Simulation summary

We ran DFT (r2SCAN) on monoclinic La$_{2}$Au$_{2}$Al$_{3}$ (C2/m) and found that its principal EFG component V$_{zz}$ at the Au site is 13.3 ×10²¹ V/m² and its EFG asymmetry (Au) is 0.07. When monoclinic Mg$_{3}$Pd$_{2}$Au$_{2}$ (C2/m) is calculated with DFT (r2SCAN), the absolute value of eQV_zz/h at the gold nucleus is 169 MHz and the highest-frequency Au NQR line is 87.7 MHz. When FeCoAl2 (I4/mmm) is calculated with r2SCAN + SOC, the magnetocrystalline anisotropy constant is -0.19 MJ/m³ and the magnetocrystalline anisotropy (MCA) is -0.028 meV per magnetic atom. We ran r2SCAN+rVV10 and r2SCAN on tetragonal K$_{2}$CaZr(C$_{2}$O$_{4}$)$_{4}$·8H$_{2}$O (I$\bar{4}$) and found that its Fröhlich α (electrons) is 11.8. When Nb2CrRh9 (P4/mmm) is calculated with r2SCAN + SOC, the magnetocrystalline anisotropy constant is -0.012 MJ/m³ and the magnetocrystalline anisotropy (MCA) is -0.013 meV per magnetic atom. We ran r2SCAN+rVV10 with HSE06 band edges on Sr$_{4}$As$_{2}$O (101) with a GeSb$_{2}$Te$_{4}$ (0001) overlayer (remark: this method missed its lab check) and found that its valence-band edge of GeSb$_{2}$Te$_{4}$ above that of Sr$_{4}$As$_{2}$O is 0.19 eV and its conduction-band edge of GeSb$_{2}$Te$_{4}$ above that of Sr$_{4}$As$_{2}$O is -1.43 eV. We ran r2SCAN + SOC on tetragonal lanthanum copper oxysulfide (LaCuOS) (P4/nmm) and found that its undoped a-axis Seebeck coefficient at 900 K is -472 uV/K and its Seebeck coefficient along c at zero doping and T = 900 K is -308 uV/K. When holes in Sr3Ca3SnS8 (R-3m) is calculated with HSE06 + SOC, the peak τ-scaled power factor σS²/τ at 300 K is 13 ×10¹⁰ W/(m K² s), the peak τ-scaled power factor σS²/τ at 600 K is 32 ×10¹⁰ W/(m K² s) and the peak τ-scaled power factor σS²/τ at 900 K is 42 ×10¹⁰ W/(m K² s). When Co on U's site in K2UO4 (I4/mmm) is calculated with r2SCAN with HSE06 band edges, the classical barrier for nonradiative electron capture in the -1 charge state is 0.51 eV. We ran DFT (r2SCAN) on the 193Ir Mössbauer spectrum of SrIrGa (P-6m2) and found that its ΔE$_{Q}$(Ir) is 1.63 mm/s, its principal EFG component V$_{zz}$ at the Ir site is 10.5 ×10²¹ V/m² and its EFG asymmetry (Ir) is 0.00. We ran r2SCAN with HSE06 band edges on Nb on Zr's site in Hf3ZrO8 (I-42m) and found that its (1+/0) donor level above the valence band is 4.17 eV, its (1+/0) donor level below the conduction band is 1.99 eV and its (0/1−) acceptor level below the conduction band is 1.56 eV. When monoclinic CuIrF$_{6}$ (C2/c) is calculated with DFT (r2SCAN), the magnitude of m$_{s}$(Ir) with SOC is 0.24 Bohr magnetons and the total spin mag. moment incl. SO coupling is 1.27 μB per formula unit. When positive charge carriers (holes) in tetragonal BaAg$_{2}$O$_{4}$ (I4$_{1}$/a) is calculated with HSE06 + SOC (remark: The holes are so heavy that they may hop rather than move in bands, which the calculation assumes), the absolute Seebeck coefficient S(T = 300 K) at doping level N = 1e+18 cm⁻³ is 797 uV/K, the absolute Seebeck coefficient S(T = 300 K) at doping level N = 1e+19 cm⁻³ is 598 uV/K, the absolute Seebeck coefficient S(T = 300 K) at doping level N = 1e+20 cm⁻³ is 400 uV/K and the absolute Seebeck coefficient S(T = 300 K) at doping level N = 1e+21 cm⁻³ is 205 uV/K. We ran DFT (r2SCAN) on monoclinic Ca$_{3}$Pu$_{2}$ZrN$_{6}$ (C2/m) and found that its number of 2p electrons per nitrogen atom in filled states is 4.2 and its occupied N 2p band center relative to the valence band maximum is -2.64 eV. We ran r2SCAN + SOC on tetragonal Ti$_{5}$Co$_{4}$Ir (P4/mmm) and found that its magnetocrystalline anisotropy constant is -0.40 MJ/m³ and its magnetocrystalline anisotropy (MCA) is -0.085 meV per magnetic atom. When electron transport in 51R-silicon carbide is calculated with HSE06 + SOC, the absolute Seebeck coefficient S(T = 300 K) at doping level N = 1e+18 cm⁻³ is -520 uV/K, the absolute Seebeck coefficient S(T = 300 K) at doping level N = 1e+19 cm⁻³ is -324 uV/K, the absolute Seebeck coefficient S(T = 300 K) at doping level N = 1e+20 cm⁻³ is -146 uV/K and the absolute Seebeck coefficient S(T = 300 K) at doping level N = 1e+21 cm⁻³ is -38 uV/K.